First-principles data

* Li2BaCd2SiGe (space group No. 12): r2SCAN (remark: doubtful: it includes the strain energy of another functional's geometry) mixing energy relative to Li2BaCd2Ge2 and Li2BaCd2Si2 in the R-3m structure 0.401 meV per atom